Calculated properties

Q: What does RPBE on rescaled r2SCAN geometries give for a freestanding (111) thin film (t = 1.24 nm) of Cu (copper) (space group Fm-3m) (slab of 6 atomic layers, ordered N adlayer (9 atoms/nm²) on the top surface)?
A: The max. site magnetic moment is 0.00 μB.